{"compound": "orthorhombic ordered TaSi0.5Ge1.5", "space_group": "Amm2", "system": "on the lattice of W2SiGe3", "method": "PBE+SOC", "density of states within about 0.2 eV of the Fermi level [states/eV per atom]": 0.260}
{"compound": "orthorhombic Gd2RhCuZn2", "space_group": "Pnma", "method": "PBE+U", "net moment [μB per atom]": 2.45}
{"compound": "monoclinic ordered Sn0.5Ge0.25Si0.25", "space_group": "P2_1/m", "method": "r2SCAN", "energy of formation [eV per atom]": 0.07}
{"compound": "α-SnO", "system": "-1.5% biaxial strain in the (001) plane", "experimental value": "unstrained SnO (P4/nmm): band gap 0.7 eV (indirect, optical absorption)", "method": "rev-vdW-DF2", "theoretical band gap [eV]": 0.00}
{"compound": "tetragonal Na2Zn2CS", "space_group": "P4mm", "method": "LAK", "hole mass (harmonic mean over directions) [m_e]": 0.902}
{"compound": "tetragonal ordered Mg0.75Zn0.25O", "space_group": "P4/mmm", "method": "SevenNet-l3i5+D3(BJ) (machine-learned potential)", "volume [Å³ per atom]": 9.5}
{"compound": "tetragonal HgZnSb", "space_group": "P4/nmm", "method": "rSCAN", "remark": "doubtful", "density of states within about 0.2 eV of the Fermi level [states/eV per atom]": 0.268}
{"compound": "hexagonal Nb4InC3", "space_group": "P6_3/mmc", "system": "+0.8% uniaxial strain along [0001]", "method": "PBEsol", "lattice constant a [Å]": 3.134, "lattice constant c [Å]": 24.94, "density [g/cm³]": 8.176, "mean distance to the nearest neighbour [Å]": 2.293, "shortest distance from C to its first shell of neighbours [Å]": 2.150, "longest distance from C to its first shell of neighbours [Å]": 2.246}